{"compound": "YPt2Zn3", "space_group": "P6/mmm", "method": "r²SCAN", "remark": "metallic, and in good metals electrons carry most of the heat", "B/G ratio": 2.53, "longitudinal acoustic velocity [km/s]": 4.37, "sound velocity v_T (shear mode) [km/s]": 2.22, "average sound velocity [km/s]": 2.49, "T_D [K]": 288, "minimum lattice thermal conductivity κ_min [W m-1 K-1]": 0.74}
{"compound": "Rh3ZnAl2", "space_group": "P4/mmm", "method": "r²SCAN", "G-modulus [GPa]": 112, "Young's modulus of elasticity [GPa]": 285, "Poisson's coefficient ν": 0.27, "D_calc [g/cm3]": 8.97, "bulk modulus (K) [GPa]": 209, "elastic anisotropy index Aᵁ": 0.04}
{"compound": "C11H20AuClN4O", "space_group": "P-1", "method": "r2SCAN+rVV10", "formation energy from the elements [eV/atom]": -0.2}
{"compound": "Na2PtIr2S6", "space_group": "C2/m", "method": "r²SCAN", "E_coh with spin-orbit coupling [eV/atom]": 4.18}
{"compound": "La4Se5S", "space_group": "Immm", "method": "r2SCAN+rVV10", "energy above hull (E_hull) [meV per atom]": 116, "cohesive energy [eV/atom]": 5.62, "D_calc [g/cm3]": 5.24}
{"compound": "NaYbAs2O7", "space_group": "C2", "method": "r²SCAN", "formation energy from the elements [eV/atom]": -2.0}
{"compound": "LaMgPt2Si2", "space_group": "P-3m1", "method": "r²SCAN", "real part of the relative permittivity at 633 nm": 0.90, "optical dielectric constant (imaginary part, 633 nm)": 10}
{"compound": "Sc3RuPd2Ga3", "space_group": "P-62m", "method": "r²SCAN", "formation energy from the elements [eV/atom]": -0.8}